First-principles data

Q: What does DFT-PBEsol give for B2 CuPd [Pm-3m]?
A: The average Fermi velocity is 3.686 10⁵ m/s, the Voigt–Reuss–Hill shear modulus is 53.34 GPa, the Young's modulus (Voigt–Reuss–Hill average) is 146.0 GPa, the C11 is 208.8 GPa, the C12 is 173.1 GPa and the C44 is 106.3 GPa.

Task: estimate the DFT-r2SCAN result for B2 cobalt aluminide (+2.25% [110] uniaxial strain) (remark: doubtful).
Answer: average Fermi velocity 2.870 10⁵ m/s

Q: What does DFT-PBEsol give for cubic GaIn2 [Fm-3m] (remark: doubtful)?
A: The average Fermi velocity is 11.27 10⁵ m/s.

Task: estimate the DFT-PBE result for trigonal AgAl [P-3m1].
Answer: average Fermi velocity 8.842 10⁵ m/s

Q: What does PW91 give for hexagonal close-packed zirconium (+1.2% [11-20] uniaxial strain) (remark: doubtful)?
A: The average Fermi velocity is 2.882 10⁵ m/s.

Task: estimate the DFT-PBEsol result for cubic LaIn3 [Pm-3m] (+1.5% [110] uniaxial strain) (remark: doubtful).
Answer: average Fermi velocity 5.777 10⁵ m/s

Q: What does DFT-PBE give for L12 ScGa3 [Pm-3m] (-2.25% biaxial strain in the (111) plane) (remark: doubtful)?
A: The average Fermi velocity is 6.123 10⁵ m/s.

Task: estimate the DFT-PBEsol result for hcp rhenium (under biaxial strain of +1.5% in the (10-10) plane) (remark: doubtful).
Answer: average Fermi velocity 5.099 10⁵ m/s